Calculated properties

Formula	Symmetry	Theory	Result
Ca2In	P6_3/mmc	r²SCAN	mean Bader atomic volume of calcium 17.6 Å^3; mean Bader atomic volume of indium 59.8 Å^3
K4P2O6·4H2O	Cc	r²SCAN	mean Bader atomic volume of potassium 20.1 Å^3; mean Bader atomic volume of hydrogen 1.6 Å^3; mean Bader atomic volume of phosphorus 5.6 Å^3; mean Bader atomic volume of oxygen 18.5 Å^3
Ga5As3S3	Pmm2	r²SCAN	mean Bader atomic volume of gallium 15.0 Å^3; mean Bader atomic volume of arsenic 28.2 Å^3; mean Bader atomic volume of sulfur 30.6 Å^3
SrAlON	Pca2_1	r²SCAN	mean Bader atomic volume of strontium 17.5 Å^3; mean Bader atomic volume of aluminum 3.7 Å^3; mean Bader atomic volume of oxygen 17.8 Å^3; mean Bader atomic volume of nitrogen 17.8 Å^3
Na3Cr2US6	C2/m	r²SCAN	mean Bader atomic volume of sodium 9.1 Å^3; mean Bader atomic volume of chromium 10.6 Å^3; mean Bader atomic volume of uranium 19.4 Å^3; mean Bader atomic volume of sulfur 28.4 Å^3
Ca5FePb3	P63/mcm	r²SCAN	mean Bader atomic volume of calcium 15.9 Å^3; mean Bader atomic volume of iron 31.2 Å^3; mean Bader atomic volume of lead 51.1 Å^3
Cs2LiAl3F12	R-3m	r²SCAN	mean Bader atomic volume of cesium 34.4 Å^3; mean Bader atomic volume of lithium 3.1 Å^3; mean Bader atomic volume of aluminum 3.0 Å^3; mean Bader atomic volume of fluorine 13.7 Å^3
BaV2TeO8	C2/m	r²SCAN	mean Bader atomic volume of barium 26.0 Å^3; mean Bader atomic volume of vanadium 7.8 Å^3; mean Bader atomic volume of tellurium 13.2 Å^3; mean Bader atomic volume of oxygen 17.4 Å^3